{"compound": "amorphous In-Ga-Zn oxide (In:Ga:Zn = 2:3:1)", "system": "Ga atom (bonded to 5 O; 3.89 Å from the defect) at interstitial H (charge +1; as a hydroxyl; nearest metals Ga at 2.4 Å, Ga at 2.6 Å, In at 2.7 Å, Ga at 2.8 Å and Ga at 3.0 Å)", "method": "r2SCAN", "remark": "such values missed their lab check; a learned potential made the glass", "⁷¹Ga NMR quadrupolar coupling parameter C_Q [MHz]": 11.4, "electric-field-gradient (EFG) asymmetry η": 0.75}
{"compound": "gaseous Ni(EtCp)(OH)", "system": "name: (ethylcyclopentadienyl)(hydroxo)nickel", "method": "binary-encounter-Bethe (BEB) theory on G0W0 levels//ωB97X-D3(BJ)", "remark": "not checked against measurements", "total cross section for ionization by electron impact at 70 eV [Å²]": 22.1, "total cross section for ionization by electron impact at 100 eV [Å²]": 22.2, "total cross section for ionization by electron impact at 200 eV [Å²]": 18.7, "total cross section for ionization by electron impact at 500 eV [Å²]": 11.6, "total cross section for ionization by electron impact at 1000 eV [Å²]": 7.25}
{"compound": "the reaction Ru(EtCp)* → Ru* + (EtCp)* on Al/Ru-terminated RuAl(110)", "method": "rev-vdW-DF2", "remark": "this method missed its lab check; DFT didn't follow the whole path", "reaction barrier measured from the adsorbed reactant [eV]": 2.02}
{"compound": "OH-terminated α-cristobalite SiO2(101) with 4.9 single Si-OH groups per nm²", "system": "band of the antisymmetric Si-O stretch of O bonded to two Si (one mode per cell) at the reacting site after the step O-H* + SiMe3(OEt) → O-SiMe2(OEt)* + CH4, simulation cell of 1.6 nm²", "method": "r²SCAN+rVV10", "remark": "not checked against measurements; the product may have lower forms", "out-of-plane IR intensity per cell [km/mol]": 330}
{"compound": "non-crystalline In–Ga–Zn oxide with [In]:[Ga]:[Zn] = 2:1:2", "system": "O atom (bonded to 2 In and 1 Zn; 2.79 Å from the defect) at an O vacancy holding one H (charge +1; as H on metal; the missing O was bonded to 1 In, 1 Ga and 1 Zn; nearest metals Ga at 1.7 Å, In at 2.3 Å, Zn at 2.4 Å, In at 3.3 Å and Zn at 3.3 Å)", "method": "r2SCAN", "remark": "such values missed their lab check; a learned potential made the glass", "¹⁷O quadrupolar coupling constant C_Q [MHz]": 5.45, "electric-field-gradient (EFG) asymmetry η": 0.55}
{"compound": "C", "space_group": "Fd-3m", "system": "Hg on C's site, charge -1, spin 1/2, about C3v symmetry, nucleus: C with 4 C at 1.52 to 1.55 Å, 5.39 Å from the atom with the most spin, mean of 3 alike", "method": "r²SCAN on HSE06 geometries", "remark": "in a test radical the isotropic part was over 25% off the all-electron value", "carbon-13 contact hyperfine coupling [MHz]": 14.2, "¹³C anisotropic hyperfine parameter b (A∥ = a + 2b) [MHz]": 1.59}
{"compound": "In-site-doped InP (F-43m) with 6.1×10²⁰ Ga atoms per cm³ (3.12% of that sublattice)", "system": "periodically repeated neutral impurity, at the pure host's r2SCAN+rVV10 lattice constants, SOC not included", "method": "HSE06 on r²SCAN geometries", "remark": "not checked against measurements", "M_rms·V_cell for dopant scattering of electrons (q = 0.93 Å⁻¹, states 0.90 eV from Ec) [eV Å³]": 63}
{"compound": "non-crystalline In-Zn oxide of metal composition In:Zn = 2:1", "system": "O atom (bonded to 2 In and 2 Zn; to 1 In and 3 Zn without the defect; 3.60 Å from the defect) at interstitial H (charge -1; as a hydroxyl; nearest metals In at 2.2 Å, In at 2.5 Å, Zn at 2.5 Å, In at 2.9 Å and Zn at 3.2 Å)", "method": "HSE06 on r²SCAN geometries", "remark": "such values missed their lab check; a learned potential made the glass; it may ionize in a larger cell; metals trap two of the electrons, and in HSE06 such forms are almost never as stable as charge +1", "¹⁷O quadrupolar coupling constant C_Q [MHz]": -3.11}
{"compound": "an O vacancy near the interface of amorphous La2O3 on amorphous SiO2", "system": "0.5 Å into the amorphous La2O3 from interface 1", "method": "TASK", "remark": "one site in one model; the defect moves or rebonds away from this site; a lower state of another sort isn't counted; a lower structure may be missing; the same calculation in HSE06 missed its lab check", "thermodynamic transition level ε(+2/+1) relative to the valence band maximum of amorphous La2O3 [eV]": 0.83}
{"compound": "gallium arsenide", "system": "Cu(Ga)–N(As) complex, charge -2, atom: Ga with 1 N at 1.99 Å and 3 As at 2.52 Å, 2.0 Å from the defect", "method": "r2SCAN", "ground-state partial charge on gallium from Bader analysis [e]": 0.91, "defect-induced change in the Bader charge on gallium [e]": 0.24}
{"compound": "hydroxylated (0001) surface of hexagonal La2O3 with 10.0 OH groups per nm²", "system": "surface O atom (bonded to 2 La, and to W of the adsorbate; 0.2 Å above the adsorbate-free surface's top heavy atom) beside the adsorbed product of the step O-H* + WF6 → O-WF5* + HF, surface concentration Γ = 0.83 nm⁻²", "method": "r²SCAN ΔSCF on r²SCAN+rVV10 geometries", "remark": "its lab check passed, but had no case like this; one of several forms of this termination; the surface is metastable, as it has a lower form; the substrate's O line converged slowly; the product may have lower forms", "O 1s BE shift from the substrate line (initial-state part only) [eV]": 1.40}
{"compound": "molybdenum", "space_group": "Im-3m", "system": "complex of substitutional Ti_Mo with off-centre F_Mo, separated by 2.07 Å, their lattice sites by 2.73 Å, 1 host atom adjacent to both, 3 Mo around F, 108-site supercell", "method": "PBEsol on rescaled r²SCAN geometries", "remark": "the same calculation in r2SCAN missed its lab check on indium's pairs in Cu and Ag; may include binding to the vacancy beside F", "binding energy (positive for attraction) [eV]": 0.374}
{"compound": "wurtzite AlN with Mg on 25% of the cation sites and Hf on 25% of the cation sites, with the dopants filling whole columns along c", "system": "stress-free, Al24Mg12Hf12N48 cell, single domain", "method": "r2SCAN", "remark": "not checked against measurements", "C11 [GPa]": 291, "C12 [GPa]": 144, "C13 [GPa]": 118, "C33 [GPa]": 202, "C44 [GPa]": 106}
{"compound": "amorphous InGaZnO4 (cooled at 3 K/ps)", "system": "In atom (bonded to 6 O; to 5 O without the defect; 2.50 Å from the defect) at interstitial H (charge -1; as a hydroxyl; nearest metals Zn at 2.5 Å, In at 2.5 Å, Zn at 2.5 Å, In at 2.6 Å and Zn at 2.6 Å)", "method": "r2SCAN", "remark": "not checked against measurements; a learned potential made the glass; it may ionize in a larger cell; metals trap two of the electrons, and in HSE06 such forms are almost never as stable as charge +1; includes a lasting rearrangement of the glass; without the cell's charged background, about 0.2 eV higher per unit of positive charge; with the core hole its sign may differ", "initial-state In 1s binding energy relative to the average for indium in the defect-free film [eV]": -0.35, "initial-state In 1s core-level binding energy shift relative to the same atom in the defect-free structure [eV]": -0.70}
{"compound": "cyclo[C(CH2)CHCCHCH]* + * → cyclo[C(CH2)CCCHCH]* + H* on Al-terminated ZrAl3(110) in the D0_23 structure", "method": "optB88-vdW//rev-vdW-DF2", "remark": "the same calculation in rev-vdW-DF2 missed its lab check", "reaction barrier measured from the adsorbed reactant [eV]": 0.82}
{"compound": "polar orthorhombic zirconia", "system": "Fe(i)", "method": "HSE06", "remark": "a lower state may be missing; less sure for a partly filled d or f shell; a charge may not be stable; the host's gap may be too narrow; this method missed its lab check", "donor level (+/0) above Ev [eV]": 4.40, "donor level (+/0) below Ec [eV]": 1.13, "acceptor level (0/−) above Ev [eV]": 4.60, "acceptor level (0/−) below Ec [eV]": 0.93}